First-principles data

ErTl (Pm-3m) / r²SCAN / bulk elastic modulus: 64 GPa